DFT results

Q: What does PET-OMat-S (machine-learned potential) give for V4InAlC2 (P-6m2) (remark: without LO-TO splitting)?
A: The highest phonon wavenumber at q = 0 (without LO–TO splitting) is 677 cm^-1.

Task: estimate the MACE-MPA-0 (machine-learned potential) result for B₇P₄Sb₃ (#160).
Answer: bulk elastic modulus 136 GPa

Q: What does r2SCAN give for B4P2AsSb (P3m1)?
A: The mean atomic volume is 13.7 Å³ per atom.

Task: estimate the PBEsol result for Ni₃N (#182).
Answer: density of states within about 0.2 eV of the Fermi energy 0.596 states/eV per atom

Q: What does PBEsol give for AgGaS2 (P3m1) (+3% uniaxial strain along [11-20], other dimensions held) (remark: doubtful: the cells may differ in a second way, such as a distortion that only some of them made, so their differences needn't come from the stated change)?
A: The CBM effective mass is 0.32 m_0.

Q: What does PBEsol give for CrTiSb (#62) (on the lattice of ZrCrSb)?
A: The net magnetic moment μ is 0.00 μB/atom.

Q: What does SG4 give for HgIrLi2 (I4/mmm)?
A: The formation enthalpy is -0.05 eV/atom.

Q: What does BLYP give for Fe₆HfGe₆ (#191)?
A: The theoretical bandgap is 0.00 eV.

Task: estimate the rev-vdW-DF2 result for Zr₅C₄ (#166).
Answer: theoretical bandgap 0.00 eV

Q: What does WC give for rock-salt NaH?
A: The ν (Hill average) is 0.166, the longitudinal wave velocity of the polycrystalline aggregate is 5.990 km/s, the shear sound speed (polycrystalline) is 3.790 km/s and the Debye temperature derived from elastic moduli is 516.0 K.

Task: estimate the r2SCAN result for Sn₃Sr₄O₁₀ (#139).
Answer: orientationally averaged effective hole mass (harmonic average) 1.270 m_0

Q: What does GW (G₀W₀@r²SCAN) give for Al₂ScLaO₆ (#164) (+0.5% uniaxial strain along [11-20])?
A: The theoretical minimum direct band gap is 5.624 eV and the median optical excitation energy is 11.32 eV.

Task: estimate the PBEsol result for SnYGe (#194) (remark: doubtful).
Answer: density of states within about 0.2 eV of the Fermi energy 0.505 states/eV per atom

Task: estimate the WC result for MnCo3Pt2Ni2 (P-4m2) (at 4 GPa).
Answer: density of states within about 0.2 eV of the Fermi energy 1.058 states/eV per atom, spin polarization near the Fermi level -23.98 % and largest local spin magnetic moment μ_spin 3.166 μ_B

Q: What does r2SCAN give for V₅Ge₃ (#193) (-1.5% biaxial strain in the (0001) plane) (remark: doubtful)?
A: The density of states within about 0.4 eV of the Fermi energy is 0.689 states/eV per atom, the spin polarization near the Fermi level is 8.60 %, the largest local spin magnetic moment μ_spin is 1.016 μ_B, the E(ε) − E(0) is 8.821 meV per atom and the avg. in-plane stress (+ = tension) is -6.642 GPa.

Q: What does HSE06 give for ZnSnMg₂O₄ (#10) (at 4 GPa)?
A: The a-axis length is 5.432 Å, the b lattice parameter is 3.050 Å, the unit-cell parameter c is 5.747 Å, the calculated density is 5.562 g/cm^3, the avg. NN distance r_NN is 2.115 Å and the smallest first-neighbour distance of zinc is 2.133 Å.